Calculated properties

Within r2SCAN+rVV10, Cd<sub>3</sub>BeTe<sub>4</sub> (Pmn2<sub>1</sub>, no. 31) is found to have a magnetization M of 0.00 Bohr magnetons per atom.